crystal  symmetry  experiment  theory  remark  E_f [eV/atom]
Bi2Sb2Se3Te3  Cm  -  SevenNet-l3i5+D3(BJ) (machine-learned potential)  -  -0.27
AuZn  P6₃/mmc, #194  AuZn (Pm-3m): formation enthalpy -46.1 kJ/mol (298 K)  rev-vdW-DF2  doubtful: it includes the strain energy of another functional's geometry  -0.14
Al₂B₂PN₃  Fmm2, #42  -  PET-OMat-S (machine-learned potential)  -  -0.57
La₈O₄Se₇S  P1, #1  -  MACE-MPA-0 (machine-learned potential)  -  -2.65